Calculated properties

Calculations on a parallel bilayer of SnSe2 on HfSe2 midway between AbC AbC and AbC BcA stacking (sites lettered from the bottom, anions in capitals, strained to a common lattice) with rev-vdW-DF2 (remark: not checked against measurements; sensitive to the choice of valence shells) yield a total energy referenced to the AbC AbC stacking order of 24.74 meV per unit cell and an interlayer gap Δz between the interfacial atomic planes of 3.164 Å.
With optB86b-vdW, we obtain for a parallel bilayer of SnS2 on ZrS2 midway between AbC AbC and AbC BcA stacking (sites lettered from the bottom, anions in capitals, strained to a common lattice) (remark: not checked against measurements; sensitive to the choice of valence shells) a total energy referenced to the AbC AbC stacking order of 23.39 meV per unit cell and an interlayer gap Δz between the interfacial atomic planes of 3.075 Å.
With r2SCAN+rVV10, we obtain for a parallel bilayer of SnS2 on HfS2 with its upper layer shifted 7/12 of the cell's long diagonal from AbC CaB stacking (sites lettered from the bottom, anions in capitals, strained to a common lattice, AbC AbC is at 1/3) (remark: not checked against measurements) a total energy referenced to the AbC AbC stacking order of 16.69 meV per unit cell, an interlayer gap Δz between the interfacial atomic planes of 3.171 Å and an electrostatic potential step Δφ across the slab (vacuum above minus below) of -27.1 mV.
Calculations on a parallel bilayer of PtS2 on HfS2 in AbC BcA stacking (sites lettered from the bottom, anions in capitals, strained to a common lattice) with HSE06-D3(BJ) on r2SCAN+rVV10 geometries (remark: not checked against measurements; sensitive to the layer spacing, which this method didn't relax) yield a total energy referenced to the AbC AbC stacking order of 36.26 meV per unit cell.
Calculations on a parallel bilayer of HfSe2 on ZrSe2 in AbC BcA stacking (sites lettered from the bottom, anions in capitals, strained to a common lattice) with r2SCAN+rVV10 (remark: not checked against measurements) yield a total energy referenced to the AbC AbC stacking order of 26.01 meV per unit cell, an interlayer gap Δz between the interfacial atomic planes of 3.253 Å, an electrostatic potential step Δφ across the slab (vacuum above minus below) of 18.2 mV, a rigid-layer shear mode frequency of 9.6 cm⁻¹, a rigid-layer LBM frequency of 28.0 cm⁻¹ and an electron transfer between the layers (positive when the upper layer gains electrons) of -0.47 ×10¹² cm⁻².
Calculations on a parallel bilayer of SnSe2 on ZrSe2 midway between AbC AbC and AbC BcA stacking (sites lettered from the bottom, anions in capitals, strained to a common lattice) with optB86b-vdW (remark: not checked against measurements; sensitive to the choice of valence shells) yield a total energy referenced to the AbC AbC stacking order of 26.65 meV per unit cell and an interlayer gap Δz between the interfacial atomic planes of 3.128 Å.
Calculations on a parallel bilayer of SnSe2 in AbC CaB stacking (stacking written from the bottom layer up, anion sites capitalized) with HSE06-D3(BJ) on r2SCAN+rVV10 geometries (remark: not checked against measurements; sensitive to the layer spacing, which this method didn't relax) yield a total energy referenced to the AbC AbC stacking order of 142.48 meV per unit cell.